Calculated properties

hydroxylated monoclinic HfO2(-111), with 2.3 terminal OH and 2.3 bridging OH per nm², Hf atom (bonded to 10 C and 2 Cl, and to O of the surface) of intact adsorbed HfCp2Cl2, coverage 0.76 per nm² by r2SCAN ΔSCF on r2SCAN+rVV10 geometries (remark: not checked against measurements; less sure for a transition metal in a compound) -> core-level Hf 4f7/2 binding-energy shift (relative to Hf bonded to 2 Cl and 10 C in gaseous HfCp2Cl2) -0.57 eV, initial-state part of the Hf 4f7/2 shift (relative to Hf bonded to 2 Cl and 10 C in gaseous HfCp2Cl2) 0.39 eV, final-state (screening) part of the Hf 4f7/2 shift (relative to Hf bonded to 2 Cl and 10 C in gaseous HfCp2Cl2) -0.96 eV